When the conversion of adsorbed HCOOH to adsorbed HCOO plus adsorbed hydrogen on Ru(10-15) covered beforehand by 0.6 p-cymene per nm² (1.69 nm² cell, cymene: p-cymene) is calculated with rev-vdW-DF2 (remark: the search may have missed a lower arrangement of the layer), the d_TS(O-H), breaking bond is 1.31 Å, the magnitude of the TS imaginary frequency with the slab atoms held fixed is 1332 1/cm, the Q_ads^TS (Bader, net) is -0.62 e and the E_ZPE(TS) − E_ZPE(IS) is -0.19 eV.